Calculated properties

Sr2HfTiO6 (Amm2), +3% biaxial strain in the (100) plane, other dimensions held / DFT (PBE) / strain energy 18.59 meV per atom / mean in-plane stress (negative in compression) 6.620 GPa
Sn2TiGeO8 (Cmm2, #35), using the HfSn2GeO8 cell parameters / r2SCAN meta-GGA / reciprocal of the direction-averaged inverse hole effective mass 1.609 m_0